Calculated properties

1. SiWO5 (space group Pm, monoclinic), +1% equibiaxial strain in (001): rev-vdW-DF2 energy relative to the unstrained cell 0.843 meV/atom, mean in-plane stress, positive in tension 1.098 GPa
2. purple plague (AuAl2) (space group Fm-3m, cubic), under uniaxial strain of +0.75% in the [001] direction: EAM (force field) lowest optical phonon at the zone centre (negative if imaginary) 166.1 cm⁻¹